DFT results

* N on O's site near the interface of amorphous SiO2 on amorphous InGaZnO4, 6.5 Å into the amorphous InGaZnO4 from interface 1: TASK (remark: one site in one model; includes a wider rearrangement of the stack; an unsure charge correction; the same calculation in HSE06 missed its lab check) (+5/+4) charge transition level above the VBM of amorphous InGaZnO4 1.11 eV, (+4/-1) charge transition level above the VBM of amorphous InGaZnO4 1.26 eV